First-principles data

According to r²SCAN, Ca2YScS4 in P2/m has a N(E_F) of 0.38 per eV per atom.
According to r2SCAN+rVV10, Y3ScSb4 in P2/c has a N(E_F) of 0.12 per eV per atom.
At the r2SCAN+rVV10 level, BaVP in P4/nmm shows a N(E_F) of 0.17 per eV per atom.
According to r²SCAN, BaSrPt4Sn2 in P-6m2 has a N(E_F) of 0.44 per eV per atom.
According to r²SCAN, UWB4 in Cmmm has a N(E_F) of 0.38 per eV per atom.
According to r2SCAN+rVV10, Ta2NiS4 in P-3m1 has a N(E_F) of 0.18 per eV per atom.
At the r²SCAN level, vanadium disilicide in Fddd shows a N(E_F) of 0.43 per eV per atom.
According to r²SCAN, ScNbRu2 in P4/mmm has a N(E_F) of 0.24 per eV per atom.
According to r²SCAN, SrNiGa in P4/nmm has a N(E_F) of 0.72 per eV per atom.
According to r²SCAN, Sc6CrS8 in I4/mmm has a N(E_F) of 0.33 per eV per atom.
At the r²SCAN level, MnFe4 in Fmmm shows a N(E_F) of 0.78 per eV per atom.
At the r²SCAN level, Nb2Pt9Ga in P4/mmm shows a N(E_F) of 0.64 per eV per atom.
At the r²SCAN level, Sc12C5O in C2/m shows a N(E_F) of 0.46 per eV per atom.
According to r²SCAN, La6RhIrPt2 in R3 has a N(E_F) of 0.73 per eV per atom.
At the r²SCAN level, MgNbNi2Sn2 in R3m shows a N(E_F) of 0.45 per eV per atom.
According to r2SCAN+rVV10, CaSn3Se4 in Cmmm has a N(E_F) of 0.003 per eV per atom.